With r2SCAN+rVV10, we obtain for C₂H₁₀F₇N₂Ta (C2/c, #15) a mean Bader charge on nitrogen atoms of -1.15 e, a mean Bader charge on hydrogen atoms of 0.35 e, a mean Bader charge on tantalum atoms of 3.29 e, a mean Bader charge on carbon atoms of 0.31 e and a mean Bader charge on fluorine atoms of -0.73 e.